Calculated properties

the gas-phase dissociative ionization e⁻ + Ru(C6H6)(chd) → Ru(chd)⁺ + C6H6 + 2 e⁻, chd: 1,3-cyclohexadiene; PBE0-D3(BJ)//ωB97X-D3(BJ) (remark: not checked against measurements); minimum energy thermochemically required for the reaction at 0 K 9.07 eV
gas-phase dissociative electron attachment e⁻ + SnMe(OH) → Sn(OH)⁻ + CH3; ωB97M-V//ωB97X-D3(BJ) (remark: not checked against measurements); minimum energy thermochemically required for the reaction at 0 K 1.67 eV
gas-phase dissociative ionization e⁻ + CoCp(NH3) → CoCp⁺ + NH3 + 2 e⁻; B2GP-PLYP-D3(BJ)//ωB97X-D3(BJ) (remark: not checked against measurements); minimum energy thermochemically required for the reaction at 0 K 8.45 eV
gas-phase dissociative electron attachment e⁻ + TaCl3(OtBu) → TaCl3 + OtBu⁻; r2SCAN-D4//ωB97X-D3(BJ) (remark: not checked against measurements; a ground state's spin is unsure); minimum energy thermochemically required for the reaction at 0 K 2.93 eV